Computed values

formula  space group  case  theory  remark  result
surface reaction CCCCC_ads → CCC_ads + C2_ads over Ru(0001)  -  -  r²SCAN+rVV10//rev-vdW-DF2  the same calculation in rev-vdW-DF2 missed its lab check; the barrier may be too low, as DFT didn't follow the whole path  barrier height from the adsorbed reactant to the transition state 1.20 eV
gas-phase reaction Ti(NMe2)3(StBu) → Ti(NMe2)3(SH) + Me2C=CH2  -  -  PBE0-D3(BJ)  not checked against measurements  reaction enthalpy at 298 K 71.4 kJ/mol; reaction entropy ΔS_r (298 K, 1 bar) 200 J/(mol K)
In-Ga-Zn oxide (amorphous, 2:1:1 metal atomic ratio)  -  Ga atom (bonded to 4 O; 3.77 Å from the defect) at interstitial H (charge -1; as H on metal; nearest metals Ga at 1.5 Å, In at 2.3 Å, In at 2.9 Å, In at 3.1 Å and In at 3.3 Å)  HSE06 on r²SCAN geometries  such values missed their lab check; a learned potential made the glass; usually not the lowest form at this charge; includes a lasting rearrangement of the glass  ⁷¹Ga NMR quadrupolar coupling parameter C_Q 11.9 MHz
YCBr  C2/m  DFT-r2SCAN optimised structure, b_0 < a_0 < c_0  HSE06 + Boltzmann transport with a constant mean free path  the same calculation in r2SCAN missed its lab check; without dispersion, so weakly bound layers or chains may lie too far apart; so anisotropic that a polycrystal's value can lie far from the mean; numerically unsure, as it hardly conducts in one direction  apparent charge-carrier density from the modulus of the mean Hall constant at 295 K 1.06 ×10²² cm⁻³
the gas-phase ion-pair formation e⁻ + SiH2(iBu) → SiH2⁻ + iBu⁺ (rearranged) + e⁻  -  -  ωB97M-V//ωB97X-D3(BJ)  not checked against measurements  thermochemical threshold at 0 K 7.90 eV
gaseous Zr(vinyl)(OMe)3⁺  -  doublet, cation of: trimethoxo(vinyl)zirconium  ωB97X-D3(BJ)  -  vibrational zero-point energy 4.483 eV
S diffusion toward the bulk at the Al-terminated RuAl(100) surface  -  1.4 S atoms/nm², from the lowest-energy site within 2.15 Å below the surface to the lowest-energy site at a depth of 2.15–4.3 Å  r²SCAN+rVV10 on rescaled rev-vdW-DF2 geometries  not checked against measurements; a host atom moved far off its site; metastable, as a structure with a displaced host atom lies over 1 eV lower; the saddle leads to a state with a displaced host atom  E_a (overall, without ZPE) 1.26 eV
formation of surface-bound C6H6 and H from adsorbed cyclo[CH2CHCHCHCHCH] on Ir(111)  -  -  rev-vdW-DF2  this method missed its lab check  barrier height from the adsorbed reactant to the transition state 0.44 eV
IrF2 on the mixed aluminum/iridium-terminated IrAl (110) surface  -  -  rev-vdW-DF2  this method missed its lab check  formation energy relative to Ir(s), HF(g) and H2(g) 0.72 eV
ZB ZnO containing 75% magnesium (cation basis)  -  zero stress, one Mg36Zn12O48 special quasirandom structure (SQS)  DFT (r2SCAN)  not checked against measurements  energy relative to the wurtzite phase 52.5 meV per formula unit
(110) face of tungsten with a half monolayer of atomic oxygen adsorbed in threefold hollow positions (2×1 periodicity)  -  reaction HfCp(NMe2)3 → Hf(C5H5)(NMe2)2* + NMe2* (HfCp(NMe2)3 = (cyclopentadienyl)tris(dimethylamido)hafnium), 1.13 nm² surface unit cell  RPBE//r²SCAN+rVV10  not checked against measurements  E(adsorbed products) − E(separated reactants) 1.64 eV
polar o-phase (Pca21) Hf0.5Zr0.5O2 (001) film with 6 layers of metal ions and vacuum on both sides  -  polar axis: c, cation order: alternating Hf/Zr planes, substitution: 2 F for one O, substitutions per face: 1 per 26 Å² cell, face labels: by as-cut polarization  r²SCAN+rVV10  not checked against measurements; the film left that phase as it relaxed, and what it became depends on the search  average M–F_2c bond length on the negative polar face 2.13 Å; mean atoms-in-molecules (AIM) charge per F atom bonded to 2 cations at the negative (P−) polar face -0.76 e; average M–O_2c bond length on the negative polar face 1.95 Å; mean atoms-in-molecules (AIM) charge per O atom bonded to 2 cations at the negative (P−) polar face -1.18 e; average M–O_3c bond length on the negative polar face 2.10 Å; mean atoms-in-molecules (AIM) charge per O atom bonded to 3 cations at the negative (P−) polar face -1.31 e
the reaction cyclo[C(CHCH3)CHCHCHCH]* → cyclo[C(CHCH2)CHCHCHCH]* + H* on Rh(211)  -  -  RPBE//rev-vdW-DF2  not checked against measurements  energy of reaction with all species adsorbed separately -0.34 eV
gaseous HF  -  -  PBE0-D3(BJ)  -  fluorine-hydrogen bond length 0.92 Å
4H-SiC  P63mc  Ni on Si's site, 4H polytype, charge 0, spin 1, on the hexagonal site of Si, about Cs symmetry, nucleus: C with 4 Si at 1.88 to 1.89 Å, 4.75 Å from the atom with the most spin  hybrid DFT (HSE06)  -  isotropic HFCC for ¹³C 5.34 MHz; anisotropic ¹³C HFC A_aniso (A∥ = A_iso + 2A_aniso) 1.16 MHz; Voronoi spin population of the atom 0.020 electrons; local s-channel spin population (PAW-sphere projection) 0.002 electrons; local p-channel spin population (PAW-sphere projection) 0.011 electrons
the gas-phase ion-pair formation e⁻ + TaMe3 → TaMe2⁺ + CH3⁻ + e⁻  -  -  B2GP-PLYP-D3(BJ)//ωB97X-D3(BJ)  not checked against measurements; a ground state's spin is unsure  thermochemical threshold at 0 K 9.68 eV
isolated system of one neutral osmium atom and one neutral bismuth atom  -  lowest electronic state found, head-on collision, vs. center-of-mass energy  scalar-relativistic CCSD(T)  not checked against measurements; lacks spin-orbit coupling, which matters here; less sure, as one determinant describes the pair poorly  minimum approach distance at an energy of 10 eV 1.795 Å; minimum approach distance at an energy of 30 eV 1.588 Å
bare molybdenum(110)  -  dichlorobis(cyclopentadienyl)hafnium adsorbed, 1.12 nm² surface unit cell  transition-state theory on r²SCAN+rVV10  -  Arrhenius activation energy for molecular desorption (250 °C) 2.39 eV; log₁₀ of the Arrhenius prefactor for desorption of the intact molecule, in s⁻¹, at 250 °C 18.2; common logarithm of k_des in s⁻¹ for the molecularly adsorbed species leaving intact at 150 °C -10.3; common logarithm of k_des in s⁻¹ for the molecularly adsorbed species leaving intact at 250 °C -4.8; common logarithm of k_des in s⁻¹ for the molecularly adsorbed species leaving intact at 350 °C -1.2; common logarithm of k_des in s⁻¹ for the molecularly adsorbed species leaving intact at 450 °C 1.5
N on O's site in amorphous In-Ga-Zn oxide (In:Ga:Zn = 1:1:4)  -  at an O site originally bonded to Ga at 1.84 Å, Ga at 1.88 Å, Zn at 2.02 Å, Zn at 2.25 Å, Fermi level at the conduction band minimum, against ½N2 and ½O2  DFT (r2SCAN)  a learned potential made the glass; not checked against measurements, and a related check on crystals missed; a single hole may be bound too weakly; one site in one model  energy required to form the defect in charge state 0 4.54 eV
gas-phase dissociative ionization e⁻ + TiCl2(NMe2)2 → TiCl2(NMe2) + NMe2⁺ + 2 e⁻  -  -  B2GP-PLYP-D3(BJ)//ωB97X-D3(BJ)  not checked against measurements; a ground state's spin is unsure; the ion is taken intact, though it has a lower isomer  thermochemical threshold at 0 K 12.24 eV
Ge4Se3S  P-1  hafnium on the germanium site (Hf_{Ge}), at the 2i position of the ordered alloy, a site surrounded by 1 S and 2 Se atoms at 2.53 Å on average  hybrid DFT (HSE06)  -  shortest Hf–S bond length, q = +2 2.60 Å; hafnium displacement from the lattice site in the +2 charge state 0.72 Å; shortest Hf–S bond length, q = +1 2.50 Å; hafnium displacement from the lattice site in the +1 charge state 0.46 Å; shortest Hf–S bond length, q = 0 2.45 Å; hafnium displacement from the lattice site in the 0 charge state 0.67 Å
monoclinic P21/c ZrO2 co-doped with Gd (3.12%) and Nb (3.12%) on the cation sublattice  -  zero stress, one Zr30GdNbO64 special quasirandom structure (SQS)  hybrid DFT (HSE06)  not checked against measurements; 4f levels left out  computed VBM–CBM gap (counting any defect levels) 4.63 eV
the gas-phase reaction Ga(OEt)3 → Ga(OH)(OEt)2 + C2H4  -  -  CCSD(T)//PBE0-D3(BJ)  not checked against measurements  enthalpy of activation at 298 K (one step) 259.8 kJ/mol
the gas-phase ion-pair formation e⁻ + HfCl(NH2)2 → HfCl(NH2)⁺ + NH2⁻ + e⁻  -  -  CCSD(T)//ωB97X-D3(BJ)  not checked against measurements  thermochemical threshold at 0 K 10.66 eV